Computed values

BeCdGeS4 (space group I-4)
functional: DFT-PBEsol
hole effective mass mh* harmonically averaged over directions: 0.455 mₑ
polycrystalline shear modulus in the Voigt-Reuss-Hill approximation: 26.16 GPa
modulus of elasticity (Hill average): 66.74 GPa
C11: 74.65 GPa
C12: 32.69 GPa
C13: 41.52 GPa

Mg2Si (space group Fm-3m), at 1.5 GPa
functional: DFT-r2SCAN
lowest zone-center optical phonon frequency (negative if imaginary): 274.6 cm-1

Na2LiInBr2Cl4 (space group P1), uniaxially strained by +1.6% along [100]
functional: DFT-PBEsol
average volume per atom: 26.6 Å3/atom

SrSn2SbAs (space group C2/m)
functional: optB88-vdW
formation enthalpy: -0.51 eV/atom

Ca2La4Sn2ON (space group I4/mmm)
functional: DFT-r2SCAN
D(E) averaged from about 0.2 eV below to about 0.2 eV above EF: 0.641 states/eV per atom

Rh3Al (space group P4/mbm)
functional: WC
remark: doubtful: it includes the strain energy of another functional's geometry
formation enthalpy: -0.46 eV/atom

YAlO2S (space group P4mm)
functional: DFT-r2SCAN
calculated min. direct gap: 4.048 eV

Ta2C (space group R-3m)
functional: DFT-PBEsol
D(E) averaged from about 0.2 eV below to about 0.2 eV above EF: 0.609 states/eV per atom
mean Fermi velocity ⟨vF⟩: 3.832 10⁵ m/s
free-carrier plasma energy in the ab plane: 4.279 eV
(ρλ)_avg over directions: 11.14 10⁻¹⁶ Ω m²
basal-plane ρλ: 11.92 10⁻¹⁶ Ω m²